r²SCAN+SOC gives the (001) orthorhombic ZrCoSi surface [Pnma] (7.0 Å thin film) a density of states within about 0.2 eV of the Fermi level of 0.928 states/eV per atom.
SOGGA predicts that a (0001) slab of Ni<sub>2</sub>Sn<sub>3</sub> (thickness ≈ 11 Å) has a density of states within about 0.2 eV of the Fermi level of 0.637 states/eV per atom.